Calculated properties

Crystal; System; Functional; Remark; Electron Schottky barrier height at the metal/oxide interface [eV]
a-HfO2 film with TiN(111) top and bottom electrodes and 5.2 × 10¹⁴ extra O atoms/cm²; interface #2; hybrid DFT (HSE06); "one small model of the interface; run without spin; this method failed its lab check"; 0.88
a stack of amorphous Al2O3 between TiN(001) electrodes; interface 2; hybrid DFT (HSE06); "one small model of the interface; this method failed its lab check"; 0.95
a stack of orthorhombic Hf0.5Zr0.5O2 between W(001) electrodes; interface 1; DFT (PBEsol); "one small model of the interface; the same calculation in HSE06 failed its lab check"; 0.59
stack of monoclinic HfO2(010) between Pt(111) electrodes; interface #1; DFT (PBEsol); "one small model of the interface; the same calculation in HSE06 failed its lab check"; 1.93
stack of amorphous Al2O3 between W(110) electrodes with 6.2 extra O atoms/nm²; interface #2; DFT (PBEsol); "one small model of the interface; the same calculation in HSE06 failed its lab check"; 0.79
a stack of orthorhombic Hf0.5Zr0.5O2 between TiN(111) electrodes with 5.6 more O per nm²; interface 1; LAK; "one small model of the interface; the same calculation in HSE06 failed its lab check"; 0.12
stack of amorphous Al2O3 between Mo(110) electrodes with 6.2 extra O atoms/nm²; interface #2; hybrid DFT (HSE06); "one small model of the interface; this method failed its lab check"; 1.72
stack of monoclinic HfO2(001) between Ti3AlC(001) electrodes; interface #1; LAK; "one small model of the interface; the same calculation in HSE06 failed its lab check"; 0.69